{"formula": "Mn substituting for Ru at the Σ3 (111)[1-10] symmetric tilt grain boundary in CsCl-type RuAl", "case": "substituting for Ru 2.6 Å from the boundary plane, one solute atom per 0.62 nm²", "xc": "r²SCAN", "remark": "not checked against measurements", "bulk-to-segregation-site energy difference for the solute, substitutional in bulk RuAl as reference (negative = exothermic segregation) [eV]": 0.00}